Computed values

- P-3m1 CaMg2Sb2(0001) on Pm-3m TlBr(100): r²SCAN+rVV10 with HSE06 band edges valence offset (film less substrate) 1.84 eV, conduction offset (film less substrate) 1.16 eV
- Fm-3m KI (110)/F-43m InP (110) heterojunction: r²SCAN+rVV10 with HSE06 band edges valence offset (film less substrate) -1.87 eV, conduction offset (film less substrate) 1.46 eV
- C2/m Ca3V2O8 (100)/P4_2/nmc HfO2 (001) heterojunction: r²SCAN+rVV10 with HSE06 band edges valence offset (film less substrate) 0.25 eV, conduction offset (film less substrate) -1.05 eV
- Ibam Ba2ZnBi2 (110)/P-3m1 SrMg2As2 (10-11) heterojunction: r²SCAN+rVV10 with HSE06 band edges valence offset (film less substrate) 1.50 eV, conduction offset (film less substrate) -0.33 eV
- I-42d ZnSnAs2 (100)/I-42d ZnGeAs2 (100) heterojunction, coincidence cell 3: r²SCAN+rVV10 (remark: not checked against measurements) valence offset (film less substrate) 0.00 eV, conduction offset (film less substrate) -0.32 eV
- Fm-3m LaP(100) on Imma Zn2SnO4(001) [spinel (100)]: r²SCAN+rVV10 with HSE06 band edges valence offset (film less substrate) 2.72 eV, conduction offset (film less substrate) -0.02 eV
- C2/c Li3TaO4 (001)/F-43m CdS (100) heterojunction: r²SCAN+rVV10 with HSE06 band edges valence offset (film less substrate) -1.39 eV, conduction offset (film less substrate) 2.66 eV
- I4/mmm Ba2ZnN2 (001)/Fd-3m Ge (100) heterojunction: r²SCAN+rVV10 with HSE06 band edges valence offset (film less substrate) -1.08 eV, conduction offset (film less substrate) -0.57 eV